First-principles data

A C atom (in C8H24N4Ta; bonded to 3 H and N; one of 8 alike) of the adsorbed product of the step N-H* + Ta(NMe2)5 → N-Ta(NMe2)4* + HNMe2 on TiN(111), with a full layer of NH in the places of the next N (coverage 1.08 per nm²) was studied in r²SCAN ΔSCF on r²SCAN+rVV10 geometries (remark: not checked against measurements; an idealized termination; the product may have lower forms), where its initial-state part of the C 1s shift (relative to C bonded to 3 H and N in gaseous Ta(NMe2)5, after adding the adsorbate-free surface's work function) equals -0.61 eV.

A Ga atom (with a share of the trapped electrons; neighbours O at 1.89, 1.91 and 1.92 Å; nearest metal Zn at 2.68 Å; 1.46 Å from the defect) at an O vacancy (charge 0; the missing O was bonded to 1 Ga and 2 Zn; nearest metals Ga at 1.5 Å, Zn at 1.5 Å, Zn at 1.8 Å, Ga at 3.1 Å and Zn at 3.2 Å) in gallium zinc oxide (amorphous, 1 Ga per 5 Zn) was studied in LAK on r²SCAN geometries (remark: such values missed their lab check; a learned potential made the glass), where its ⁷¹Ga C_Q equals -17.1 MHz and its EFG asymmetry parameter η equals 0.49.

inward diffusion of O at the Sc-terminated ScSi(010) surface (axes c < a < b, the most weakly bound atom of an adsorbed layer of 10.3 O atoms/nm² (6 per cell), with the others left on the surface, from its most stable site on the surface to that up to 2.15 Å deep) was studied in r²SCAN+rVV10 on rescaled rev-vdW-DF2 geometries (remark: not checked against measurements; metastable, as a structure with a displaced host atom lies lower; a lower minimum on the outer side makes the barrier from there higher; the saddle leads to a state with another adatom moved; not the effective barrier, as the route passes a lower minimum that would trap the atom), where its energy of the saddle point relative to the starting site, without zero-point energy equals 0.45 eV.

Within RPBE//r²SCAN+rVV10, the reaction Co* + 2 Cl* + 2 NMe3(g) → CoCl2(NMe3)2(g) at the added Co atom (originally bonded to 4 Cl) on CoCl2(10-14) carrying one additional CoCl2 formula unit (1.49 nm² cell) (remark: not checked against measurements; its electronic state is in doubt) is found to have a total reaction energy per atom removed of -1.08 eV.